crystal; symmetry; system; theory; result
Ga3PTe3; #7; -; DFT (r2SCAN); "calculated density 5.34 g/cm^3; ΔE vs. competing phases 39 meV per atom; cohesion energy 3.07 eV per atom"
Ta4N5; #87; -; r²SCAN, for the best-conducting or the mean polarisation; "photon energy for an interband contribution of 1 to the imaginary permittivity (light polarized along the best-conducting direction or polarization-averaged) 0.80 eV; lowest plasmon energy for the most conductive or the average polarisation 3.05 eV"
CaAg11Al; #12; -; DFT (r2SCAN); r2SCAN electron-phonon resistivity at room temperature in the lowest-resistivity direction 9.11 μΩ-cm
HfNbONS2; #4; -; r²SCAN+rVV10; ΔEf -1.95 eV per atom
LuBiCl6; #146; -; r²SCAN with the gap of HSE06, with independent particles; "film k at 193 nm 1.14; real part of the film's complex refractive index at 193 nm 2.21"
CsRb3Ir4Ta4O24; #149; -; DFT (r2SCAN); "κ-weighted median phonon MFP (r2SCAN, BTE, 300 K) 9.9 nm; Γ_4ph/Γ_total of heat-carrying phonons at room temperature (r2SCAN, BTE) 16.4 %"
Fe8Co7Ni; #221; -; DFT (r2SCAN); ΔEf -0.19 eV per atom
NaGaTe3; #62; temperature: 600, bands: hse06, carriers: electrons, doping: 19; strained cells' stresses (r²SCAN+rVV10); longitudinal modulus M passed to AMSET 39 GPa